{"compound": "AlAs", "system": "substitutional Pb impurity at the Al site, atoms exchanged with reservoirs of the pure elements", "method": "rev-vdW-DF2 with HSE06 band edges", "remark": "not checked against measurements", "formation energy with Fermi level in mid gap [eV]": 2.01, "most stable charge with Fermi level in mid gap [e]": 1}
{"compound": "bixbyite Sc2O3", "system": "substitutional Ga impurity at the Sc site, Wyckoff 8a site with 6 O neighbours, mean distance 2.12 Å, chemical potentials set to the elemental phases", "method": "rev-vdW-DF2 with HSE06 band edges", "remark": "a lower state may be missing; not checked against measurements", "formation energy with Fermi level in mid gap [eV]": 4.82, "most stable charge with Fermi level in mid gap [e]": 0.00}
{"compound": "zinc-blende AlP", "system": "substitutional In impurity at the Al site, atoms exchanged with reservoirs of the pure elements", "method": "rev-vdW-DF2 with HSE06 band edges", "remark": "not checked against measurements", "formation energy with Fermi level in mid gap [eV]": 1.08, "most stable charge with Fermi level in mid gap [e]": 0.00}
{"compound": "As2Se3", "space_group": "C2/m", "system": "substitutional Na impurity at the As site, Wyckoff position 4i, 3-fold coordinated by Se at 2.47 Å on average, Δμi = 0 for all elements (elemental references)", "method": "rev-vdW-DF2 with HSE06 band edges", "remark": "not converged with the cell's size; not checked against measurements", "formation energy with Fermi level in mid gap [eV]": -1.00, "most stable charge with Fermi level in mid gap [e]": -2}
{"compound": "AlSb", "system": "interstitial Fe, atoms exchanged with reservoirs of the pure elements", "method": "HSE06 hybrid DFT", "remark": "a lower state may be missing; a hybrid suits this metal reservoir poorly; not checked against measurements", "formation energy with Fermi level in mid gap [eV]": 1.57, "most stable charge with Fermi level in mid gap [e]": 1, "formation energy with Fermi level at valence band top (charge +1) [eV]": 0.69, "formation energy with Fermi level at valence band top (charge 0) [eV]": 2.03, "formation energy with Fermi level at valence band top (charge -1) [eV]": 3.77}
{"compound": "ZrO2", "space_group": "P42/nmc", "system": "Pt on Zr's site, with the pure elements as reservoirs", "method": "HSE06 hybrid DFT", "remark": "a hybrid suits this metal reservoir poorly; not checked against measurements", "formation energy with Fermi level in mid gap [eV]": 10.69, "most stable charge with Fermi level in mid gap [e]": 0.00, "formation energy with Fermi level at valence band top (charge +5) [eV]": 4.61, "formation energy with Fermi level at valence band top (charge +4) [eV]": 5.28, "formation energy with Fermi level at valence band top (charge +3) [eV]": 5.99, "formation energy with Fermi level at valence band top (charge 0) [eV]": 10.69}
{"compound": "h-BN", "system": "interstitial Cr, atoms exchanged with reservoirs of the pure elements", "method": "HSE06 hybrid DFT", "remark": "a lower state may be missing; a hybrid suits this metal reservoir poorly; not checked against measurements", "formation energy with Fermi level in mid gap [eV]": 3.31, "most stable charge with Fermi level in mid gap [e]": 1, "formation energy with Fermi level at valence band top (charge +2) [eV]": -0.94, "formation energy with Fermi level at valence band top (charge +1) [eV]": 0.55, "formation energy with Fermi level at valence band top (charge 0) [eV]": 4.42, "formation energy with Fermi level at valence band top (charge -1) [eV]": 9.82}
{"compound": "beta-Si3N4", "system": "interstitial Ti, atoms exchanged with reservoirs of the pure elements", "method": "rev-vdW-DF2 with HSE06 band edges", "remark": "a lower state may be missing; not checked against measurements", "formation energy with Fermi level in mid gap [eV]": 2.84, "most stable charge with Fermi level in mid gap [e]": 1}
{"compound": "2H-MoTe2", "space_group": "P63/mmc", "system": "substitutional As impurity at the Mo site, atoms exchanged with reservoirs of the pure elements", "method": "rev-vdW-DF2 with HSE06 band edges", "remark": "not checked against measurements", "formation energy with Fermi level in mid gap [eV]": 2.80, "most stable charge with Fermi level in mid gap [e]": -1}
{"compound": "GaAs", "system": "substitutional Co impurity at the Ga site, atoms exchanged with reservoirs of the pure elements", "method": "HSE06 hybrid DFT", "remark": "a hybrid suits this metal reservoir poorly; not checked against measurements", "formation energy with Fermi level in mid gap [eV]": 0.63, "most stable charge with Fermi level in mid gap [e]": -1, "formation energy with Fermi level at valence band top (charge 0) [eV]": 1.17, "formation energy with Fermi level at valence band top (charge -1) [eV]": 1.31}
{"compound": "Dy2O3", "space_group": "Ia-3", "system": "substitutional Sb impurity at the Dy site, Wyckoff 8a site with 6 O neighbours, mean distance 2.28 Å, chemical potentials set to the elemental phases", "method": "HSE06 hybrid DFT", "remark": "the guest's 4f shell is frozen; not checked against measurements", "formation energy with Fermi level in mid gap [eV]": 5.83, "most stable charge with Fermi level in mid gap [e]": 2, "formation energy with Fermi level at valence band top (charge +2) [eV]": 0.36, "formation energy with Fermi level at valence band top (charge 0) [eV]": 6.86, "formation energy with Fermi level at valence band top (charge -2) [eV]": 16.23}
{"compound": "wurtzite CdS", "space_group": "P63mc", "system": "Ge on S's site, in the growth that favours it most, with chemical potentials relative to the elements of 0 eV for Ge and -1.57 eV for S", "method": "r2SCAN+rVV10 with HSE06 band edges", "remark": "not checked against measurements", "formation energy with Fermi level in mid gap [eV]": 2.54}
{"compound": "HfZrO4", "space_group": "P-1", "system": "N on O's site, an ordered alloy, on the 2i site with 1 Hf + 2 Zr + 1 O neighbours at a mean 2.20 Å, with the pure elements as reservoirs", "method": "rev-vdW-DF2 with HSE06 band edges", "remark": "not checked against measurements", "formation energy with Fermi level in mid gap [eV]": 4.73, "most stable charge with Fermi level in mid gap [e]": -1}
{"compound": "zinc-blende GeSi", "space_group": "F-43m", "system": "substitutional Ag impurity at the Si site, atoms exchanged with reservoirs of the pure elements", "method": "r2SCAN with HSE06 band edges", "remark": "not checked against measurements", "formation energy with Fermi level in mid gap [eV]": 2.32, "most stable charge with Fermi level in mid gap [e]": 0.00}
{"compound": "rutile MgF2", "space_group": "P42/mnm", "system": "W on Mg's site, with the pure elements as reservoirs", "method": "rev-vdW-DF2 with HSE06 band edges", "remark": "not checked against measurements", "formation energy with Fermi level in mid gap [eV]": 6.85, "most stable charge with Fermi level in mid gap [e]": 1}
{"compound": "tetragonal perovskite PbTiO3", "system": "substitutional Na impurity at the Pb site, atoms exchanged with reservoirs of the pure elements", "method": "r2SCAN with HSE06 band edges", "remark": "not checked against measurements", "formation energy with Fermi level in mid gap [eV]": -1.16, "most stable charge with Fermi level in mid gap [e]": -1}